{"formula": "K2BaThS4", "sg": "P2/m", "case": "neutral Ba vacancy, 32-atom cell, from the pure elements", "xc": "DFT (PBEsol)", "energy of formation [eV]": 7.44}
{"formula": "cubic Li9NS3", "sg": "Pm-3m, no. 221", "case": "Co_Li (8-fold site), substitution level 1/36", "xc": "r2SCAN+rVV10", "total spin moment per cell [μB]": 2, "largest single-site spin moment (m_max) [μB]": 1.748}
{"formula": "orthorhombic Ta3B4", "sg": "Immm, no. 71", "xc": "v2-sregTM", "D(E) averaged from about 0.4 eV below to about 0.4 eV above EF [states/eV per atom]": 0.271}
{"formula": "Ba2GaSnAs", "sg": "P-1", "xc": "hybrid DFT (HSE06)", "theoretical largest spacing between adjacent energy levels near the Fermi level [eV]": 0.261, "theoretical energy separation between the highest filled and lowest empty states [eV]": 0.261}
{"formula": "monoclinic BaCuCoF6(100) surface", "sg": "C2, no. 5", "case": "film thickness 8.4 Å", "xc": "HISS", "theoretical energy gap [eV]": 2.73}
{"formula": "tetragonal Mg2AgAlSe4(100) surface", "sg": "I-42m, no. 121", "case": "film thickness 8.9 Å", "xc": "DFT (r2SCAN)", "specific surface energy [J/m²]": 0.78}
{"formula": "orthorhombic CaNi3Ag2", "sg": "Cmmm, no. 65", "xc": "PET-OMat-S (machine-learned potential)", "average volume per atom [Å3/atom]": 16.4}
{"formula": "hexagonal Pd6Cu2Ge(10-10) surface", "sg": "P-62m, no. 189", "case": "film thickness 18.8 Å", "xc": "r2SCAN+D3(BJ)+SOC", "theoretical energy gap [eV]": 0.00}
{"formula": "MgCdSe2", "sg": "R-3m", "xc": "HSEsol", "theoretical direct gap Eg,dir [eV]": 1.608}
{"formula": "orthorhombic MoIn2SbO8", "sg": "Cmmm, no. 65", "case": "V_O^0 (next to 2 In and 1 Sb), supercell size: 24 atoms", "xc": "DFT (PBEsol)", "remark": "not the ground state; doubtful: the moment doesn't fit the electron count, so bands are partly filled on this k-mesh", "total spin moment per cell [μB]": 1.437, "largest single-site spin moment (m_max) [μB]": 0.370}
{"formula": "trigonal Ti10Si7", "sg": "P-31m, no. 162", "xc": "DFT (r2SCAN)", "lattice constant a [Å]": 7.556, "c-axis length [Å]": 5.215}
{"formula": "monoclinic La2CoSi2", "sg": "C2/m, no. 12", "xc": "DFT (PBEsol)", "ΔHf [eV/atom]": -0.64}
{"formula": "TiCoAl2", "case": "slab cut parallel to the (11-20) plane, ~8 Å thick, indexed on the ordered crystal's axes, outermost Al replaced by Ge", "xc": "DFT (PBEsol)", "mean nearest-neighbour (NN) spacing [Å]": 2.482, "z_max − z_min of the atomic positions [Å]": 6.946, "distance from a substituted site to the nearest host atom in the film [Å]": 2.441}
{"formula": "orthorhombic TiCoAl(010) surface", "sg": "Cmcm, no. 63", "case": "film thickness 10.4 Å", "xc": "DFT (r2SCAN)", "D(E) averaged from about 0.2 eV below to about 0.2 eV above EF [states/eV per atom]": 0.817}
{"formula": "IrNi3CuAl5", "sg": "P4mm", "case": "neutral Al-on-Ni antisite (next to 8 Al), 40-atom cell", "xc": "DFT (r2SCAN)", "average outward displacement of the defect's nearest neighbors [Å]": 0.104, "largest displacement magnitude among host-lattice atoms [Å]": 0.107}
{"formula": "Sr4PbSe5", "sg": "I4/m", "case": "(100) surface, 14.7 Å film", "xc": "r2SCAN+rVV10", "theoretical energy gap [eV]": 2.25}
{"formula": "monoclinic BiSb3Se6", "sg": "P2_1/m, no. 11", "xc": "r2SCAN+SOC", "remark": "doubtful: it includes the strain energy of another functional's geometry", "ΔHf [eV/atom]": -0.27}
{"formula": "triclinic Nb3WO6", "sg": "P1, no. 1", "case": "H_i^0, supercell size: 30 atoms", "xc": "SG4", "remark": "doubtful: the cells may differ in a second way, such as a distortion that only some of them made, so their differences needn't come from the stated change", "D(E) averaged from about 0.4 eV below to about 0.4 eV above EF [states/eV per atom]": 0.390}
{"formula": "AgSn2Sb", "sg": "R-3m", "xc": "PET-OMat-S (machine-learned potential)", "ΔHf [eV/atom]": 0.05}
{"formula": "orthorhombic Hf2Zr3Rh3(100) surface", "sg": "Immm, no. 71", "case": "film thickness 5.1 Å", "xc": "HSEsol", "workfunction [eV]": 3.89}
{"formula": "trigonal Ca3N2(11-20) surface", "sg": "P-3m1, no. 164", "case": "film thickness 5.8 Å", "xc": "HSEsol", "theoretical direct gap Eg,dir [eV]": 1.309, "lab value": "bulk Ca3N2 (α, anti-bixbyite, Ia-3): band gap 1.55 eV"}
{"formula": "rhombohedral YInSe2", "sg": "R3m, no. 160", "case": "In_Se^0 (3-fold site), supercell size: 28 atoms", "xc": "DFT-LDA", "remark": "doubtful: the moment doesn't fit the electron count, so bands are partly filled on this k-mesh", "theoretical largest spacing between adjacent energy levels near the Fermi level [eV]": 0.446, "theoretical energy separation between the highest filled and lowest empty states [eV]": 0.000}
{"formula": "monoclinic Ba3ZnInGe2", "sg": "C2/c, no. 15", "xc": "hybrid DFT (HSE06)", "theoretical energy gap [eV]": 0.00}
{"formula": "Au8Ag", "case": "(110) film, about 12 Å thick ({100} on the underlying cubic axes), with Pt for the outermost Au", "xc": "hybrid DFT (HSE06)", "theoretical energy gap [eV]": 0.00}
{"formula": "Ag2Cu7Al3", "sg": "Imm2", "case": "(010) surface, 11.1 Å film", "xc": "r2SCAN+D3(BJ)-ATM", "remark": "doubtful", "D(E) averaged from about 0.2 eV below to about 0.2 eV above EF [states/eV per atom]": 0.282}
{"formula": "triclinic Bi2CN17", "sg": "P1, no. 1", "case": "near configuration", "xc": "PET-OMat-S+D3(BJ) (machine-learned potential)", "binding energy Eb of the defect pair (negative for attraction) [eV]": -1.170}
{"formula": "monoclinic Mg4Pt2PdZn", "sg": "C2/m, no. 12", "xc": "hybrid DFT (HSE06)", "D(E) averaged from about 0.4 eV below to about 0.4 eV above EF [states/eV per atom]": 0.294}
{"formula": "hexagonal SrRu2O6", "sg": "P6_3/mcm, no. 193", "xc": "DFT (r2SCAN)", "average volume per atom [Å3/atom]": 13.7}
{"formula": "tetragonal TaRh2Ga(110) surface", "sg": "P4/mmm, no. 123", "case": "film thickness 4.1 Å", "xc": "DFT (r2SCAN)", "mean nearest-neighbour (NN) spacing [Å]": 2.622, "height difference between the highest and lowest nuclei in the film [Å]": 2.212, "smallest interatomic separation [Å]": 2.595}
{"formula": "ZrPtSe4", "sg": "C2/m", "case": "sheet, 1 layer", "xc": "DFT-LDA", "CBM depth below vacuum [eV]": 4.93}
{"formula": "tetragonal YCo2Si2(100) surface", "sg": "I4/mmm, no. 139", "case": "film thickness 3.8 Å", "xc": "MS-B86bl", "workfunction [eV]": 4.04}
{"formula": "TiPdNiAu", "sg": "I-4m2", "xc": "DFT (PBEsol)", "average volume per atom [Å3/atom]": 14.1}